At the r2SCAN level, an In atom (with a share of the trapped electrons; neighbours O at 2.13, 2.13 and 2.22 Å; nearest metal Ga at 2.95 Å; 1.57 Å from the defect) at an O vacancy (charge 0; the missing O was bonded to 2 In and 1 Ga; nearest metals In at 1.6 Å, Ga at 1.7 Å, In at 2.4 Å, Zn at 3.3 Å and In at 3.6 Å) in amorphous 5:1:6 indium-gallium-zinc oxide (remark: not checked against measurements; a learned potential made the glass; it may ionize in a larger cell; with the core hole its sign may differ) shows a ΔE_B(In 1s, initial state) with respect to the pristine-film In average of 0.32 eV and an initial-state contribution to the In 1s binding energy shift, referenced to the same atom with no defect present of -0.02 eV.